Calculations on a neutral Pd vacancy (site 1 of 3) in Ba2MgPd4In3 in P-4m2 (30-atom cell) with PBEsol yield an average DOS within approximately ±0.4 eV of the Fermi level of 0.545 states/eV per atom.